DFT results

crystal	symmetry	case	functional	remark	result
SnSi7	P-4m2	on the lattice of GeSi7	GFN1-xTB (tight binding)	-	C44 39.63 GPa; VRH Poisson's ratio 0.337; longitudinal wave velocity of the polycrystalline aggregate 7.110 km/s; polycrystalline transverse sound velocity 3.524 km/s; elastic Debye temperature θD 418.7 K
CdB4Ge	Pmmm	-	GGA-PBEsol	-	formation energy per atom 0.52 eV/atom
YbPbS₂	No. 166	-	SevenNet-0 (machine-learned potential)	-	formation energy per atom -1.36 eV/atom
wurtzite GaP	P63mc	+3% biaxial strain in the (11-20) plane	GFN1-xTB (tight binding)	-	minimum optical phonon frequency ω_min at the Γ point (imaginary modes negative) 74.46 1/cm
K₂Ag₄Fe₂O₅	No. 14	-	PBE+U	-	formation energy per atom -0.89 eV/atom
WMoTe4	P-6m2	+1.6% uniaxial strain along [1-100]	rVV10	-	theoretical E_gap 0.69 eV
fluorite-type LaH2	Fm-3m	-	AM05	without LO-TO splitting	highest phonon wavenumber at q = 0 (without LO–TO splitting) 953 1/cm
ordered Hf₀.₂₅Ti₀.₇₅O₂	No. 71	-	GGA-PBE	-	unit-cell edge length a 6.075 Å; b-axis length 6.625 Å; unit cell dimension c 6.678 Å; ρ 5.561 g cm⁻³; average nearest-neighbor distance 1.973 Å; shortest bond length from O to its first coordination sphere 1.949 Å